{"formula": "Cs4Hg2PbSn", "sg": "Amm2, orthorhombic", "xc": "r2SCAN shifted to the HSE06 gap + SOC", "theoretical energy difference ΔE (absorption onset minus band gap) [eV]": 0.08, "photon energy hν at the 10 per micron onset of direct absorption [eV]": 1.41, "direct-transition absorption coefficient α(589 nm) [per μm]": 55, "ideal solar cell efficiency η (thickness L = 0.5 μm, direct absorption) [%]": 22.4}
{"formula": "Cs4CeY3Se8", "sg": "R-3m, rhombohedral", "xc": "r2SCAN+rVV10 shifted to the HSE06 gap", "theoretical energy difference ΔE (absorption onset minus band gap) [eV]": 2.00, "photon energy hν at the 10 per micron onset of direct absorption [eV]": 4.83, "direct-transition absorption coefficient α(589 nm) [per μm]": 0.00, "ideal solar cell efficiency η (thickness L = 0.5 μm, direct absorption) [%]": 2.0}